Calculated properties

Ca-doped antipolar orthorhombic Pbca Hf0.5Zr0.5O2 with 3.12% Ca on the cation sites and 1.56% charge-compensating O vacancies on the O sites, epitaxial constraint: polar phase (111), biaxial strain +3%, orientation of lowest energy for this phase, 1 SQS, Zr16Hf15CaO63
functional: r²SCAN+rVV10
mean net Bader charge of Ca: 1.60 e
mean net Bader charge of Hf: 2.73 e
mean net Bader charge of Zr: 2.69 e
mean net Bader charge of O: -1.36 e